Q: What does rev-vdW-DF2 give for the band of the Ga-O stretch of OH bonded to Ga and Hf (one mode per cell) at the reacting site after the step O-H* + HfCl4 → O-HfCl3* + HCl on amorphous InGaZnO4 with 6.9 OH/nm² (cell covering 1.2 square nanometres) (remark: not checked against measurements; one small patch, and a learned potential made the glass; the product may have lower forms)?
A: The infrared intensity (per cell, field normal to the surface) is 18 km/mol.